AgAl5Se8 in P-42m | r2SCAN meta-GGA | bulk modulus K: 39 GPa
LaGe in Cmcm, no. 63 | HSE06 hybrid DFT | calculated bandgap energy: 0.00 eV [lab value: LaGe (Pnma): band gap 0 eV (metallic, no gap)]
Ta2ZnGa2Al3 in P-4m2 | r2SCAN meta-GGA | bulk modulus K: 144 GPa
Cu₂BeGeS₄ in I-4, no. 82, (101)-oriented surface | r2SCAN meta-GGA | E_surf: 0.59 J/m2
GaAl₂P₃ in Cc, no. 9 | r2SCAN meta-GGA | lattice thermal conductivity along the a axis at room temperature from the Boltzmann transport equation with r2SCAN: 38.48 W/m·K | phonon thermal conductivity along b at room temperature from r²SCAN Boltzmann transport calculations: 35.44 W/m·K | c-axis lattice thermal conductivity at room temperature from the Boltzmann transport equation with r2SCAN: 40.09 W/m·K | Λ50 at room temperature (phonon BTE, r2SCAN): 376.7 nm | isotopically pure average lattice thermal conductivity at room temperature (r2SCAN, BTE): 38.74 W/m·K | fractional four-phonon contribution to the inverse lifetime of heat-carrying phonons at room temperature from Boltzmann transport theory at the r2SCAN level: 4.8 %
Ti₄MoC₅ in R-3m, no. 166 | r2SCAN, quasi-harmonic to first order | αV/3 at room temperature (r2SCAN): 6.6 ppm/°C | linear thermal expansivity α averaged from 300 K to 1000 K using the r2SCAN meta-GGA: 8.1 ppm/°C | Grüneisen γ (300 K, r²SCAN): 1.89 | αV BT (300 K, r²SCAN): 5.44 MPa/K
ordered Hg₀.₅Zn₀.₅Se₀.₅S₀.₅ in R3m, no. 160, gap: HSE06, wavelength: 2000, height: 310 | MPB, on r2SCAN+rVV10 with the gap of HSE06 | minimum center-to-center spacing of two waveguides at a wavelength of 2000 nm: 1905 nm
NaBiO2 in C2/c | r2SCAN meta-GGA | mass per unit volume: 7.06 g/cm3 | energy relative to competing phases: -19 meV/atom | cohesive energy per atom: 3.74 eV per atom
LuWO₄ in P2/c, no. 13 | r2SCAN+U | calculated smallest valence-to-conduction band separation at the same k-point: 1.60 eV
ZrPt₆Ga in P4/mmm, no. 123 | isotropic Eliashberg theory in r2SCAN | r2SCAN superconducting transition temperature from isotropic Eliashberg theory: 0.0 K
Y5AgTe4 in I4/m | r2SCAN+rVV10 | bulk modulus K: 64 GPa
NaPO₃ in P2₁/c, no. 14 | r2SCAN meta-GGA | lattice thermal conductivity along the a axis at room temperature from the Boltzmann transport equation with r2SCAN: 1.35 W/m·K | phonon thermal conductivity along b at room temperature from r²SCAN Boltzmann transport calculations: 1.04 W/m·K | c-axis lattice thermal conductivity at room temperature from the Boltzmann transport equation with r2SCAN: 1.11 W/m·K | Λ50 at room temperature (phonon BTE, r2SCAN): 6.5 nm | isotopically pure average lattice thermal conductivity at room temperature (r2SCAN, BTE): 1.11 W/m·K | fractional four-phonon contribution to the inverse lifetime of heat-carrying phonons at room temperature from Boltzmann transport theory at the r2SCAN level: 17.1 %
pyrite-type MgSe₂ | ensemble Monte Carlo (on r2SCAN's valleys corrected by HSE06) | electron drift velocity at 100 kV/cm: 0.21 10⁷ cm/s
AgCuZnSnSe4 in I-4 | r2SCAN meta-GGA | net magnetic moment μ: 0.00 μB per atom
Sc₄SiTe₃ in P2/c, no. 13 | r2SCAN+rVV10, with independent particles | extinction coefficient k of the film at 248 nm: 2.00 | thin-film refractive index (n) at λ = 248 nm: 2.07
ZnAl₂O₄ spinel in Fd-3m, no. 227 | r2SCAN meta-GGA | lattice thermal conductivity along the a axis at room temperature from the Boltzmann transport equation with r2SCAN: 29.18 W/m·K | phonon thermal conductivity along b at room temperature from r²SCAN Boltzmann transport calculations: 29.18 W/m·K | c-axis lattice thermal conductivity at room temperature from the Boltzmann transport equation with r2SCAN: 29.18 W/m·K | Λ50 at room temperature (phonon BTE, r2SCAN): 108.8 nm | isotopically pure average lattice thermal conductivity at room temperature (r2SCAN, BTE): 30.03 W/m·K | fractional four-phonon contribution to the inverse lifetime of heat-carrying phonons at room temperature from Boltzmann transport theory at the r2SCAN level: 2.8 % [lab value: thermal conductivity 27.3 W/(m K) (ceramic, 97.0% dense, xenon flash)]